Computed values

transition-state theory on ωB97M-V//r²SCAN+rVV10 with a CCSD(T) cluster correction predicts that the reaction O-H* + B2H6 → O-B2H5* + H2 (first ligand exchange) on hydroxylated α-cristobalite SiO2(101) with 4.9 single silanols per nm² (1.63 nm² slab cell) (remark: r2SCAN+rVV10 missed its lab check on barriers; a lower path may exist; other bonds change too) has a log10 k (s⁻¹) for barrier crossing from the adsorbed state, 300 °C of 2.3 and a log10 k (s⁻¹) for barrier crossing from the adsorbed state, 400 °C of 3.7.
transition-state theory on HSE06-D3(BJ)//r²SCAN+rVV10 with a ωB97M-V cluster correction predicts that the etch step (*Si)GeCl3 → *SiCl + GeCl2(g) (GeCl2 leaving) on H-covered Si(111) with one adatom bound to each topmost Si (periodic slab with a lateral area of 1.15 nm²) (remark: r2SCAN+rVV10 missed its lab check on barriers) has a barrier-crossing rate constant at 25 °C, expressed as log10(k/s⁻¹) of -8.1, a barrier-crossing rate constant at 250 °C, expressed as log10(k/s⁻¹) of 1.0 and a barrier-crossing rate constant at 600 °C, expressed as log10(k/s⁻¹) of 5.9.